Simulation summary

FePtNi6 [P4/mmm], -1.5% uniaxial strain along [001]
functional: DFT-PBE
calculated band gap: 0.00 eV

S5 Se1 Ti6 [P-6m2, No. 187], +1.5% biaxial strain in the (0001) plane
functional: r2SCAN+rVV10
calculated band gap: 0.00 eV

Ge2Si9C [P3m1], +1.6% biaxial strain in the (0001) plane
functional: LAK
calculated band gap: 0.00 eV

As1 La1 Li3 P1 [P3m1, No. 156]
functional: DFT (LDA)
calculated band gap: 0.50 eV

3R-molybdenum disulfide
functional: GFN1-xTB (tight binding)
remark: doubtful: it relaxed to a cell whose proportions differ from the given one's by over 8%
calculated band gap: 1.05 eV

Ga1 In3 O8 Zn2 [R-3m, No. 166]
functional: DFT-r2SCAN
calculated band gap: 2.03 eV

TiSi3C4 [P-4m2], +2.4% uniaxial strain along [001]
functional: DFT-PBEsol
calculated band gap: 0.87 eV

Hf1 N2 W1 [P-6m2, No. 187], -1% biaxial strain in the (10-10) plane
functional: DFT-r2SCAN
calculated band gap: 0.00 eV